First-principles data

## BiGaTe in Pm
r2SCAN+rVV10 results
closest atomic contact between neighboring layers: 4.04 Å

## MnTe3 in P21/c
r2SCAN+rVV10 results
closest atomic contact between neighboring layers: 3.95 Å